Computed values

formula  space group  system  functional  remark  result
bare, unpassivated (110) InAs  -  surface As atom (bonded to 3 In, and to Mo of the adsorbate; 0.4 Å below the adsorbate-free surface's top heavy atom) beside the adsorbed product of the step MoO2Cl2 → MoO2Cl* + Cl*, θ = 0.64 nm⁻²  PBEsol ΔSCF on r2SCAN+rVV10 geometries  its lab check passed, but had no case like this; the product may have lower forms  EB(As 3d5/2) − EB(substrate As 3d5/2) 0.48 eV
chd(ads) → cyclo[CH2CHCHCHCHCH](ads) + H(ads) on I-precovered Mo(110) (5.3 I per nm²)  -  1.12 nm² cell, chd: 1,3-cyclohexadiene  r2SCAN+rVV10//rev-vdW-DF2  the same calculation in rev-vdW-DF2 missed its lab check on clean surfaces' barriers; the layer rearranges into a higher form than its reference, and a lower one may exist  forward activation barrier from the adsorbed reactant 0.24 eV; ΔΔE_TS (covered − clean, each vs. gas phase) 2.36 eV
hydroxylated monoclinic HfO2(-111) with terminal and bridging OH densities of 2.3 and 2.3 nm⁻² respectively  -  band of the antisymmetric Hf-O stretch of O bonded to three Hf and W (mixed with the Hf-F stretch of F bonded to Hf and W; one mode per cell) at the reacting site after the step O-H* + WF6 → O-WF5* + HF, lateral cell size 1.3 nm²  rev-vdW-DF2  other bonds also changed, which the equation doesn't show; the product may have lower forms  average length of the stretching bonds 2.286 angstrom
bare Ge(100) in the p(2×2) buckled-dimer reconstruction  -  surface Ge atom (bonded to 3 Ge, and to C of the adsorbate; 0.6 Å below the adsorbate-free surface's top heavy atom; one of 2 alike) beside intact adsorbed Ru(EtCp)2, θ = 0.78 nm⁻²  r2SCAN on r2SCAN+rVV10 geometries  partly dissociated, with a bond stretched by over 18%  ground-state partial charge on Ge from Bader analysis 0.16 e; final-state Bader charge of Ge, including the core-hole charge -0.12 e; spread of the Ge 3d5/2 initial-state shifts across like atoms (highest minus lowest) 0.16 eV
reaction Rh(acac)(cod)* → Rh(cyclo[CH2CH2CHCHCH2CHCHCH])(acac)* + H* on Rh(111) precovered with 5.7 NH per nm²  -  1.57 nm² cell, acac: acetylacetonate, cod: 1,5-cyclooctadiene  harmonic transition-state theory on rev-vdW-DF2  this method missed its lab check on clean surfaces' barriers; any barrier to entering the layer is left out; may be too fast, as any rise to the separated fragments isn't counted  log₁₀ of the reaction probability per gas-surface collision at 300 °C, without blocking by the layer -8.9
SeMoS/SMoSe bilayer of Janus MoSSe in the AbA BcB configuration  -  with +4% biaxial strain applied, stacking notation starts at the bottom, capitals mark anions  rev-vdW-DF2 with spin-orbit coupling  not checked against measurements  energy separation of the two uppermost valence bands at the K point 89 meV; atom-averaged electrostatic potential of the upper layer minus that of the lower layer -84.1 mV
sapphire (aluminum(III) oxide)  -  chlorine at the oxygen position paired with zirconium at the aluminum position, charge 0, spin 1, about C1 symmetry, nucleus: Zr with 5 O at 2.11 to 2.31 Å and 1 Cl at 2.35 Å, part of the defect and with the most spin  r2SCAN on HSE06 geometries  the ground state is unsure  atomic spin population (Voronoi partitioning) 1.266 electrons
bare θ-TaN(0001), ending in Ta  -  ordered monolayer of the carboxylic acid C5H10O2 (R-COOH → RCOO* + ½ H2, R = butyl), areal density 3.84 nm⁻², 2-molecule supercell  BEEF-vdW on rev-vdW-DF2 geometries  not checked against measurements; the uncoated surface has a lower, rebuilt form; a carboxylate has bent over, and binds through its carbon too  grafting energy per molecule from the vapour onto the ungrafted surface (favourable when negative) -2.92 eV
a single Cu adatom on Pt(111) under 3% of biaxial tension  -  -  GGA-PBEsol  -  shortest interatomic distance to Pt at the top of the lowest hopping barrier 2.39 angstrom; perpendicular height at the transition state for the most favourable hop, referenced to the clean surface's highest atom 1.74 angstrom; Bader charge at the saddle point of the lowest-barrier hop 0.32 e; magnitude of the adatom's Hirshfeld spin moment at the transition state of the lowest-barrier hop 0.00 μB
α-cristobalite SiO2(101) surface with 4.9 single silanol groups per nm²  -  band of the Si-O stretch of O bonded to Ge and Si (mixed with the bend of OH bonded to Ge; Ge-O stretch of O bonded to Ge and Si; 2 modes per cell) at the reacting site before the step Ge-O-H* + HfCl4 → Ge-O-HfCl3* + HCl (earlier: GeCl4 binds at O-H and loses Cl as HCl, then H2O replaces the grafted group's Cl with OH, releasing HCl (three times)), lateral cell size 1.6 nm²  rev-vdW-DF2  -  average length of the stretching bonds 1.614 angstrom
4H-carborundum  -  chlorine at the carbon position paired with interstitial fluorine, k configuration on the C sublattice, M(q = +2) = 0 μ_B, M(q = +1) = 1 μ_B  DD-r2SCAN  such barriers missed their lab check, and real ones can be far lower  classical hole capture barrier at charge +1 from the configuration coordinate diagram 1.40 eV; Marcus hole-capture barrier, q = +1 1.31 eV
beta-gallium sesquioxide  C2/m, no. 12  calcium at the gallium position paired with chlorine at the oxygen position, charge +1, spin 1/2, on the O site with 3 Ga at a mean 1.91 Å and the Ga site with 6 O at a mean 2.00 Å, about C1 symmetry, nucleus: O with 3 Ga at 1.83 to 1.95 Å, 2.97 Å from the atom with the most spin  r2SCAN on HSE06 geometries  in a test radical the isotropic part was over 25% off the all-electron value  ¹⁷O hyperfine coupling (Axx + Ayy + Azz)/3 -8.22 MHz; uniaxial hyperfine constant b of the oxygen-17 nucleus (A∥ = a + 2b) -8.39 MHz